- kesterite-type Cu2S4SnZn, neutral missing Sn atom, 32-site supercell: r²SCAN mean outward shift of the defect site's first shell of neighbours -0.061 Å, largest shift of a host atom 0.169 Å
- Co6IrPt [Pmmm], neutral antisite Co on the Ir sublattice, 32-site supercell: GGA-PBEsol mean outward shift of the defect site's first shell of neighbours -0.032 Å, largest shift of a host atom 0.048 Å
- Ca3Ga3Ge2Pd [P31m], neutral antisite Pd on the Ge sublattice, 54-site supercell: r²SCAN mean outward shift of the defect site's first shell of neighbours -0.022 Å, largest shift of a host atom 0.072 Å
- defect chalcopyrite Al2HgS4, neutral antisite Hg on the S sublattice, 35-site supercell: r²SCAN mean outward shift of the defect site's first shell of neighbours 0.146 Å, largest shift of a host atom 0.343 Å
- RhPt12In3 [P4/mmm], neutral Rh-on-In antisite (site 2 of 2), 32-atom cell: r²SCAN mean outward shift of the defect site's first shell of neighbours -0.031 Å, largest shift of a host atom 0.096 Å
- S6Se2Sn3Ti [P-3m1], neutral missing Sn atom (next to 3 S and 3 Se), 36-site supercell: r²SCAN+D3(BJ) mean outward shift of the defect site's first shell of neighbours -0.205 Å, largest shift of a host atom 2.687 Å
- AlGaRu4Sc2 [P4/mmm], neutral missing Sc atom (site 2 of 2), 32-site supercell: r²SCAN mean outward shift of the defect site's first shell of neighbours -0.423 Å, largest shift of a host atom 1.777 Å
- N6WZr3 [Cmc21], neutral missing Zr atom (site 2 of 2), 40-site supercell: GGA-PBEsol mean outward shift of the defect site's first shell of neighbours -0.051 Å, largest shift of a host atom 1.249 Å
- MnCoGa2 [P4/mmm], neutral Ga vacancy, 32-atom cell: GGA-PBEsol mean outward shift of the defect site's first shell of neighbours -0.025 Å, largest shift of a host atom 0.083 Å
- CrMo2O6V [R3], neutral missing vanadium atom, 40-site supercell: GGA-PBEsol mean outward shift of the defect site's first shell of neighbours 0.070 Å, largest shift of a host atom 0.179 Å
- Mn2O7Sr3 [I4/mmm], neutral missing O atom (site 2 of 3), 48-site supercell: r²SCAN (remark: not the ground state) mean outward shift of the defect site's first shell of neighbours 0.140 Å, largest shift of a host atom 0.164 Å
- Pt3TeSSe4 [P3], neutral Pt-on-Se antisite (site 2 of 2), 27-atom cell: r²SCAN+rVV10 mean outward shift of the defect site's first shell of neighbours -0.147 Å, largest shift of a host atom 0.411 Å